Compound; Symmetry; Theory; Result
PtAlCrSe4; P2/m; r2SCAN+rVV10; "calculated density 6.39 g/cm3; energy above the convex hull of competing phases 61 meV atom⁻¹; crystal binding energy relative to isolated atoms 4.22 eV atom⁻¹; Fermi-level density of states 0.18 per eV per atom"
Y5VB6C3; P3m1; r2SCAN meta-GGA; E_form -0.45 eV atom⁻¹